According to vdW-DF-cx, Ga(Au) in TiRhPtAu (No. 119) (substitution level 1/8) (remark: doubtful: it includes the strain energy of another functional's geometry) has a substitution energy of -1.44 eV.

At the PET-OMat-S (machine-learned potential) level, Si(As) (site 1 of 2) in Ga₄PAs₂Sb (No. 6) (substitution level 1/8) shows a substitution energy of 0.96 eV.

According to HSE06, Be substituting for Si in Fe5B2Si (I4/mcm) (1 in 4) (remark: doubtful: it includes the strain energy of another functional's geometry) has a substitution energy of -0.01 eV.

At the vdW-DF-cx level, Sn(Bi) in Cs₂Sr₂AsBi (No. 99) (substitution level 1/4) (remark: doubtful: it includes the strain energy of another functional's geometry) shows a substitution energy of 1.54 eV.

According to HSE06, Pt(Ni) in nickel orthosilicate spinel (substitution level 1/8) has a substitution energy of 4.99 eV.

According to PBEsol, Li(Si) in D88 Zr₅Si₃ (substitution level 1/12) has a substitution energy of 3.60 eV.

According to HSE06, Ge(Cd) in cadmium stannate (Cd₂SnO₄) (No. 55) (substitution level 1/8) has a substitution energy of 1.01 eV.

According to PBEsol, Ga substituting for Al (next to 2 Co, 2 Ni and 4 Pt) in CoPt3Ni2Al6 (C2/m) (1 in 12) (remark: not the ground state) has a substitution energy of 0.76 eV.

At the PBEsol level, Au(Mn) in manganese mononitride (MnN) (No. 139) (substitution level 1/16) shows a substitution energy of 5.54 eV.

According to r²SCAN, V substituting for Cr in Ag2Cr2O7 (C2/m) (1 in 6) (remark: doubtful) has a substitution energy of -1.21 eV.

At the LDA level, Bi(Sn) (site 1 of 3) in PdSn₅ (No. 69) (substitution level 1/20) shows a substitution energy of 0.08 eV.

At the r2SCAN+SOC level, Cd substituting for Al in Ba2CaPt7Al2 (C2/m) (1 in 6) (remark: doubtful: it includes the strain energy of another functional's geometry) shows a substitution energy of 2.19 eV.

At the HSE06 level, Ba(La) (14-fold site) in La₃Ir₂ (No. 148) (substitution level 1/18) shows a substitution energy of 1.13 eV.

According to HSE06, Zr substituting for Hf in Be17Hf2 (R-3m) (1 in 4) has a substitution energy of -0.17 eV.

At the TM level, Zn(Cd) in ordered Mg₀.₇₅Cd₀.₂₅Se (No. 215) (substitution level 1/8) (remark: doubtful: it includes the strain energy of another functional's geometry) shows a substitution energy of -0.09 eV.

According to LDA, Sn(Bi) (site 1 of 3) in Bi₃SbSe₃Te₃ (No. 8) (substitution level 1/12) (remark: doubtful: it includes the strain energy of another functional's geometry) has a substitution energy of 0.16 eV.

According to PBEsol, W substituting for Ge in Ge2N2O (Cm) (1 in 12) (remark: doubtful: it relaxed to a cell whose proportions differ from the given one's by over 8%) has a substitution energy of 1.92 eV.

At the r²SCAN level, Bi substituting for Mg in Mg2TiIn3S8 (R-3m) (1 in 4) (remark: doubtful: it includes the strain energy of another functional's geometry) shows a substitution energy of 3.93 eV.

At the PBEsol level, Cu substituting for Cd in Ca2CdAsSb (Cmc21) (1 in 6) (remark: doubtful) shows a substitution energy of 0.65 eV.

According to WC, As(Te) (site 2 of 2) in ordered CdSe₀.₂Te₀.₈ (No. 119) (substitution level 1/12) (remark: doubtful: it includes the strain energy of another functional's geometry) has a substitution energy of 1.35 eV.

According to SevenNet-0 (machine-learned potential), Zr(Sc) in YSc₂N₃ (No. 164) (substitution level 1/8) has a substitution energy of 0.08 eV.

According to r2SCAN+SOC, Sc(Au) in purple plague (AuAl₂) (substitution level 1/16) (remark: doubtful) has a substitution energy of 3.05 eV.

According to HSE06, Te(I) (site 2 of 3) in La₆Ge₃I₅ (No. 2) (substitution level 1/10) has a substitution energy of 0.63 eV.

At the HSE06 level, Cu(Pd) (next to 4 Ca and 8 Pd) in CaTaPd₆ (No. 123) (substitution level 1/24) (remark: doubtful) shows a substitution energy of 0.88 eV.

At the PBEsol level, Cd substituting for Al (next to 8 Al and 4 Ti) in TiTaAl4 (I-4m2) (1 in 16) shows a substitution energy of 0.71 eV.

At the PBEsol level, Li(Ge) (site 2 of 4) in Sn₃Ge₄S₃Se₄ (No. 8) (substitution level 1/12) shows a substitution energy of -1.59 eV.

According to r²SCAN, a vanadium substitutional on tungsten in W₄MoO₁₂ (No. 139) (substitution level 1/8) (remark: doubtful) has a substitution energy of -1.75 eV.

At the r2SCAN+rVV10+SOC level, Pb(Cu) in ScCuSnS₃ (No. 11) (substitution level 1/6) (remark: doubtful: it includes the strain energy of another functional's geometry) shows a substitution energy of 1.97 eV.

According to r2SCAN+D3(BJ), I(Te) in InGaSTe (No. 187) (substitution level 1/8) (remark: doubtful) has a substitution energy of 0.27 eV.

According to PET-OMat-S (machine-learned potential), Li(Ge) in orthorhombic copper germanium selenide (No. 44) (substitution level 1/5) has a substitution energy of -0.90 eV.

At the rev-vdW-DF2 level, Ag(Sn) (site 2 of 2) in PbSn₄Te₅ (No. 12) (substitution level 1/12) (remark: doubtful: it includes the strain energy of another functional's geometry) shows a substitution energy of 0.87 eV.

At the r2SCAN+rVV10+SOC level, Al(In) in Hf₂Nb₂In (No. 139) (substitution level 1/5) (remark: doubtful: it includes the strain energy of another functional's geometry) shows a substitution energy of -0.02 eV.